DFT results

## orthorhombic TiNi6Zn5 (space group Cmmm)
r²SCAN results
net magnetization: 0.0 Bohr magnetons per atom

## cubic scandium pyrogermanate (Sc2Ge2O7) (space group Fd-3m), interstitial P atom
r2SCAN, against HSE06's band edges results
donor ionization energy: 2.13 eV
energy of the defect's acceptor level (E_VBM = 0): 3.47 eV
deepest defect level measured from the nearest band edge: 2.17 eV

## tetragonal Ca3BN3 (space group P4/mmm)
G0W0 from r2SCAN, before the exciton results
one-shot GW bandgap before subtracting the exciton binding energy: 1.72 eV

## orthorhombic Al4SiC4 (space group Pnma)
r²SCAN results
net magnetization: 0.0 Bohr magnetons per atom